We ran DFT (r2SCAN) on Pd3IrTe6 (Cm) and found that its density of states within about 0.2 eV of the Fermi level is 0.385 states/eV per atom.
We ran DFT (PBEsol) on AcLaTl$_2$Te$_3$Se (C2/m) and found that its volume is 36.0 Å³ per atom.
We ran r2SCAN-L on BaAg$_2$TiSSe$_3$ (Cm) and found that its theoretical band gap is 0.49 eV.
When the copper silver titanium telluride Cu$_3$AgTiTe$_4$ (I222) is calculated with DFT (r2SCAN), the electron effective mass is 0.84 electron masses.
When the lithium yttrium arsenide Li$_3$YAs$_2$ (P$\bar{3}$m1) is calculated with hybrid DFT (HSE06), the elastic constant C13 is 21.51 GPa, the elastic constant C33 is 126.4 GPa, the elastic constant C44 is 49.93 GPa, the Poisson's ratio (Hill average) is 0.171, the longitudinal speed of sound in a polycrystal is 5.494 km/s and the transverse speed of sound in a polycrystal is 3.460 km/s.
When MgZn$_4$Se$_2$Te$_3$ (C2/m) (under 1.5 GPa) is calculated with DFT (PBEsol), the volume is 21.1 Å³ per atom.
When the magnesium tin mercury selenide MgSn$_2$HgSe$_4$ (Cmmm) is calculated with PET-OMat-S (machine-learned potential), the energy relative to the P2/m order is 16.83 meV/atom.
We ran SCAN0 on Sc6WO12 (R-3) (-1% uniaxial strain along [1-100]) and found that its theoretical band gap is 5.74 eV.